DFT results

rev-vdW-DF2 run on ring cleavage of surface-bound cyclo[CCCH₂CH₂CH(O)CCHCH] to give the open-chain species CHCHCCH(O)CH₂CH₂CC* on Ir(100) (remark: not checked against measurements) finished: reaction energy (each species adsorbed separately) = -0.92 eV
r2SCAN+rVV10//rev-vdW-DF2 run on the reaction HCO* → CO* + H* on Si-terminated ZrSi2(021) (axes c < a < b) (remark: not checked against measurements) finished: reaction energy (each species adsorbed separately) = -0.07 eV